r2SCAN + spin-orbit coupling run on FeRuP4 (P2/m) (remark: The undoped crystal's own electrons and holes change the coefficient by 10 μV/K or more up to 10¹⁹ per cm³ at 600 K and up to 10²⁰ at 900 K, and the second set's often at heavier doping and lower temperature too. Those values hang on the gap, and on giving electrons and holes the same relaxation time. r2SCAN usually makes a gap too narrow. HSE06 gives these bands a gap of 1.11 eV) finished: intrinsic electron or hole concentration at 300 K = 5e+15 cm^-3, intrinsic electron or hole concentration at 600 K = 2.3e+18 cm^-3, intrinsic electron or hole concentration at 900 K = 2.5e+19 cm^-3
r2SCAN + spin-orbit coupling run on La2BiCuS5 (Pnma) (remark: The undoped crystal's own electrons and holes change the coefficient by 10 μV/K or more up to 10¹⁸ per cm³ at 900 K, and the second set's often at heavier doping and lower temperature too. Those values hang on the gap, and on giving electrons and holes the same relaxation time. r2SCAN usually makes a gap too narrow. HSE06 gives these bands a gap of 1.56 eV) finished: intrinsic electron or hole concentration at 600 K = 4.9e+15 cm^-3, intrinsic electron or hole concentration at 900 K = 3.6e+17 cm^-3
HSE06 + spin-orbit coupling run on BeCdSn2As4 (I-42m) finished: intrinsic electron or hole concentration at 300 K = 3.8e+13 cm^-3, intrinsic electron or hole concentration at 600 K = 5e+16 cm^-3, intrinsic electron or hole concentration at 900 K = 7.7e+17 cm^-3
r2SCAN + spin-orbit coupling run on CdSbS2Br (C2/m) finished: intrinsic electron or hole concentration at 900 K = 3.1e+15 cm^-3
r2SCAN + spin-orbit coupling run on Pd3Bi2Se2 (C2/m) (remark: The undoped crystal's own electrons and holes change the coefficient by 10 μV/K or more up to 10²¹ per cm³ at 300 K, up to 10²¹ at 600 K and up to 10²¹ at 900 K, and the second set's often at heavier doping and lower temperature too. Those values, of which some even have their sign reversed, hang on the overlap, and on giving electrons and holes the same relaxation time. r2SCAN can close a real gap. HSE06 gives these bands no gap) finished: intrinsic electron or hole concentration at 300 K = 1.5e+21 cm^-3, intrinsic electron or hole concentration at 600 K = 1.5e+21 cm^-3, intrinsic electron or hole concentration at 900 K = 1.6e+21 cm^-3
r2SCAN + spin-orbit coupling run on Ga2Se5 (C2/m) finished: intrinsic electron or hole concentration at 900 K = 1.7e+16 cm^-3
HSE06 + spin-orbit coupling run on half-Heusler ThPtSn finished: intrinsic electron or hole concentration at 600 K = 1.4e+16 cm^-3, intrinsic electron or hole concentration at 900 K = 6.6e+17 cm^-3
HSE06 + spin-orbit coupling run on arsenopyrite-type RuSbS finished: intrinsic electron or hole concentration at 900 K = 3.3e+16 cm^-3
r2SCAN + spin-orbit coupling run on Ca2Ga2Se2S3 (P-3m1) finished: intrinsic electron or hole concentration at 900 K = 1.5e+16 cm^-3
r2SCAN + spin-orbit coupling run on Sn2SeS3 (Cm) (remark: The undoped crystal's own electrons and holes change the coefficient by 10 μV/K or more up to 10¹⁸ per cm³ at 900 K, and the second set's often at heavier doping and lower temperature too. Those values hang on the gap, and on giving electrons and holes the same relaxation time. r2SCAN usually makes a gap too narrow. HSE06 gives these bands a gap of 1.79 eV) finished: intrinsic electron or hole concentration at 900 K = 7.3e+16 cm^-3
r2SCAN + spin-orbit coupling run on HfBe5 (P6/mmm) (remark: The undoped crystal's own electrons and holes change the coefficient by 10 μV/K or more up to 10²¹ per cm³ at 300 K, up to 10²¹ at 600 K and up to 10²¹ at 900 K, and the second set's often at heavier doping and lower temperature too. Those values hang on the overlap, and on giving electrons and holes the same relaxation time. HSE06 gives these bands no gap) finished: intrinsic electron or hole concentration at 300 K = 2.1e+21 cm^-3, intrinsic electron or hole concentration at 600 K = 2.2e+21 cm^-3, intrinsic electron or hole concentration at 900 K = 2.3e+21 cm^-3
r2SCAN + spin-orbit coupling run on CaCuAsO4 (Imma) finished: intrinsic electron or hole concentration at 900 K = 1.9e+15 cm^-3
r2SCAN + spin-orbit coupling run on AgRhS2 (R-3m) (remark: The undoped crystal's own electrons and holes change the coefficient by 10 μV/K or more up to 10¹⁸ per cm³ at 600 K and up to 10¹⁹ at 900 K, and the second set's often at heavier doping and lower temperature too. Those values, of which some even have their sign reversed, hang on the gap, and on giving electrons and holes the same relaxation time. r2SCAN usually makes a gap too narrow. HSE06 gives these bands a gap of 1.64 eV) finished: intrinsic electron or hole concentration at 600 K = 4.5e+16 cm^-3, intrinsic electron or hole concentration at 900 K = 1.6e+18 cm^-3
r2SCAN + spin-orbit coupling run on SrAs (P-62m) (remark: The undoped crystal's own electrons and holes change the coefficient by 10 μV/K or more up to 10¹⁸ per cm³ at 300 K, up to 10¹⁹ at 600 K and up to 10²⁰ at 900 K, and the second set's often at heavier doping and lower temperature too. Those values, of which some even have their sign reversed, hang on the gap, and on giving electrons and holes the same relaxation time. r2SCAN usually makes a gap too narrow. HSE06 gives these bands a gap of 0.55 eV) finished: intrinsic electron or hole concentration at 300 K = 6.7e+16 cm^-3, intrinsic electron or hole concentration at 600 K = 2.6e+18 cm^-3, intrinsic electron or hole concentration at 900 K = 1.3e+19 cm^-3
HSE06 + spin-orbit coupling run on BeAs2 (C2/c) finished: intrinsic electron or hole concentration at 600 K = 5.5e+15 cm^-3, intrinsic electron or hole concentration at 900 K = 2.4e+17 cm^-3
r2SCAN + spin-orbit coupling run on GaSbS3 (Pnma) finished: intrinsic electron or hole concentration at 900 K = 8.7e+15 cm^-3
r2SCAN + spin-orbit coupling run on CuCd2GaS4 (Cm) (remark: The undoped crystal's own electrons and holes change the coefficient by 10 μV/K or more up to 10¹⁸ per cm³ at 300 K, up to 10¹⁹ at 600 K and up to 10²⁰ at 900 K, and the second set's often at heavier doping and lower temperature too. Those values, of which some even have their sign reversed, hang on the gap, and on giving electrons and holes the same relaxation time. r2SCAN usually makes a gap too narrow. HSE06 gives these bands a gap of 1.13 eV) finished: intrinsic electron or hole concentration at 300 K = 5.7e+16 cm^-3, intrinsic electron or hole concentration at 600 K = 2.4e+18 cm^-3, intrinsic electron or hole concentration at 900 K = 1.1e+19 cm^-3
HSE06 + spin-orbit coupling run on CuIn2AsTe2 (I-4m2) finished: intrinsic electron or hole concentration at 300 K = 2.8e+14 cm^-3, intrinsic electron or hole concentration at 600 K = 7.4e+16 cm^-3, intrinsic electron or hole concentration at 900 K = 6.8e+17 cm^-3
r2SCAN + spin-orbit coupling run on TiSn2O4 (P42/mbc) (remark: The undoped crystal's own electrons and holes change the coefficient by 10 μV/K or more up to 10¹⁸ per cm³ at 900 K, and the second set's often at heavier doping and lower temperature too. Those values hang on the gap, and on giving electrons and holes the same relaxation time. r2SCAN usually makes a gap too narrow) finished: intrinsic electron or hole concentration at 600 K = 2.4e+15 cm^-3, intrinsic electron or hole concentration at 900 K = 2.5e+17 cm^-3
r2SCAN + spin-orbit coupling run on InPSe3S (P1) finished: intrinsic electron or hole concentration at 900 K = 6e+14 cm^-3
r2SCAN + spin-orbit coupling run on Ag2In2Te3Se (C2) (remark: The undoped crystal's own electrons and holes change the coefficient by 10 μV/K or more up to 10¹⁸ per cm³ at 600 K and up to 10¹⁹ at 900 K, and the second set's often at heavier doping and lower temperature too. Those values, of which some even have their sign reversed, hang on the gap, and on giving electrons and holes the same relaxation time. r2SCAN usually makes a gap too narrow. HSE06 gives these bands a gap of 0.79 eV) finished: intrinsic electron or hole concentration at 300 K = 1.1e+15 cm^-3, intrinsic electron or hole concentration at 600 K = 1.7e+17 cm^-3, intrinsic electron or hole concentration at 900 K = 1.3e+18 cm^-3
HSE06 + spin-orbit coupling run on YCuZnAs2 (P3m1) finished: intrinsic electron or hole concentration at 300 K = 6e+15 cm^-3, intrinsic electron or hole concentration at 600 K = 8.2e+17 cm^-3, intrinsic electron or hole concentration at 900 K = 6.2e+18 cm^-3
hybrid DFT (HSE06) run on DyCuSn (P63/mmc) finished: intrinsic electron or hole concentration at 300 K = 1.3e+21 cm^-3, intrinsic electron or hole concentration at 600 K = 1.3e+21 cm^-3, intrinsic electron or hole concentration at 900 K = 1.4e+21 cm^-3
HSE06 + spin-orbit coupling run on RbSb2Se4 (P-1) finished: intrinsic electron or hole concentration at 900 K = 1.1e+16 cm^-3
r2SCAN + spin-orbit coupling run on CuPtAsS2 (Cmc21) (remark: The undoped crystal's own electrons and holes change the coefficient by 10 μV/K or more up to 10²⁰ per cm³ at 300 K, up to 10²⁰ at 600 K and up to 10²¹ at 900 K, and the second set's often at heavier doping and lower temperature too. Those values, of which some even have their sign reversed, hang on the overlap, and on giving electrons and holes the same relaxation time. r2SCAN can close a real gap. HSE06 gives these bands a gap of 0.43 eV) finished: intrinsic electron or hole concentration at 300 K = 4.2e+19 cm^-3, intrinsic electron or hole concentration at 600 K = 8.1e+19 cm^-3, intrinsic electron or hole concentration at 900 K = 1.7e+20 cm^-3
r2SCAN + spin-orbit coupling run on Zn5Te4S (Imm2) finished: intrinsic electron or hole concentration at 900 K = 4.2e+15 cm^-3
r2SCAN + spin-orbit coupling run on zinc-blende CdS (F-43m) finished: intrinsic electron or hole concentration at 900 K = 3.3e+15 cm^-3
r2SCAN + spin-orbit coupling run on Ge3Te2Se (P-3m1) (remark: The undoped crystal's own electrons and holes change the coefficient by 10 μV/K or more up to 10¹⁸ per cm³ at 300 K, up to 10¹⁹ at 600 K and up to 10²⁰ at 900 K, and the second set's often at heavier doping and lower temperature too. Those values hang on the gap, and on giving electrons and holes the same relaxation time. r2SCAN usually makes a gap too narrow. HSE06 gives these bands a gap of 0.29 eV) finished: intrinsic electron or hole concentration at 300 K = 3.7e+17 cm^-3, intrinsic electron or hole concentration at 600 K = 4.2e+18 cm^-3, intrinsic electron or hole concentration at 900 K = 2e+19 cm^-3
r2SCAN + spin-orbit coupling run on Ba2GeTe2S2 (P21/m) (remark: The undoped crystal's own electrons and holes change the coefficient by 10 μV/K or more up to 10¹⁸ per cm³ at 900 K, and the second set's often at heavier doping and lower temperature too. Those values hang on the gap, and on giving electrons and holes the same relaxation time. r2SCAN usually makes a gap too narrow. HSE06 gives these bands a gap of 1.49 eV) finished: intrinsic electron or hole concentration at 600 K = 1.4e+15 cm^-3, intrinsic electron or hole concentration at 900 K = 9.8e+16 cm^-3
HSE06 + spin-orbit coupling run on CdI2-type HfTe2 finished: intrinsic electron or hole concentration at 300 K = 2e+20 cm^-3, intrinsic electron or hole concentration at 600 K = 2.4e+20 cm^-3, intrinsic electron or hole concentration at 900 K = 2.9e+20 cm^-3
r2SCAN + spin-orbit coupling run on Zn5TeSe4 (I-4m2) finished: intrinsic electron or hole concentration at 900 K = 3.9e+15 cm^-3
HSE06 + spin-orbit coupling run on Zn2Sn2SbAs3 (C2) finished: intrinsic electron or hole concentration at 300 K = 1.2e+14 cm^-3, intrinsic electron or hole concentration at 600 K = 4.1e+16 cm^-3, intrinsic electron or hole concentration at 900 K = 4.6e+17 cm^-3